r2SCAN gives InVNAs [P3m1] (remark: doubtful) a Fermi-surface average of v_F of 5.142 10⁵ m/s. PBE+U gives Eu2Pd2In [C2/c] a formation energy from the elements of -0.7 eV atom⁻¹. PBE gives TiZr2O6 [P-3m1] a volume of 11 Å³ per atom. vdW-DF-C09 predicts that CuAu-I ordered InGaAs2 [P-4m2] has a lowest optical-branch frequency at the BZ center (negative for an imaginary mode) of 60.36 cm⁻¹. PBE predicts that Cs2Sn2Br3I3 [Pmmm] ((001) biaxial strain, ε_∥ = +1.5%, ε_⊥ = 0) (remark: doubtful) has a strain energy of 2.747 meV atom⁻¹. MS2 predicts that NbCrAlC [P-6m2] has an electronic DOS in a window of about ±0.2 eV centered on the Fermi energy of 0.537 states/eV per atom. PBEsol gives La6ZnSnC2 [P4/mmm] a calculated density of 6.413 g/cm^3, a mean nearest-neighbour distance of 2.771 Å, a lattice constant a of 5.129 Å, a c-axis lattice parameter of 10.25 Å and an average Sn-site bond length (12 nearest neighbors) of 3.646 Å. HSE06 gives CdZn2S2Se [I-4m2] (-1% axial strain in the [100] direction) a calculated minimum direct energy gap of 2.460 eV. PBEsol predicts that IrPd7Ge2Si6 [Pm] has an electronic DOS in a window of about ±0.4 eV centered on the Fermi energy of 0.270 states/eV per atom. SevenNet-l3i5+D3(BJ) (machine-learned potential) gives SnC3O8 [C2] a lowest optical-branch frequency at the BZ center (negative for an imaginary mode) of 111.6 cm⁻¹. PET-OMAD-S (machine-learned potential) gives Na2Zn2SiSe [P4mm] a volume of 20 Å³ per atom. PBE gives CoCu [P3m1] an electronic DOS in a window of about ±0.4 eV centered on the Fermi energy of 0.692 states/eV per atom, a degree of spin polarisation around E_F of -50.70 %, a maximum local spin moment of 1.647 μB and an energy difference ΔE with respect to the P63/mmc ordered configuration of -81.50 meV atom⁻¹. PBEsol predicts that ordered Sr0.5Ca0.5F2 [Fd-3m] has a volume of 15 Å³ per atom. revTPSS predicts that MoO2Se [P4/mmm] (at 15 GPa) has a calculated E_g of 0.0 eV. PBEsol gives B2 MgAg [Pm-3m] a lattice constant a of 3.283 Å, a calculated density of 6.203 g/cm^3 and a mean nearest-neighbour distance of 2.843 Å. Experimentally, it has a = 3.32 Å (B2) and a density of 6.07 g/cm³ (beta', single crystal, 200 K). PBE predicts that MgScAlO4 [R3m] has a lattice constant a of 3.269 Å, a c-axis lattice parameter of 25.07 Å, a calculated density of 3.441 g/cm^3, a mean nearest-neighbour distance of 1.945 Å, a shortest bond length from Al to its first coordination sphere of 1.867 Å and a longest Al–X distance (X = first-shell neighbor) of 1.888 Å.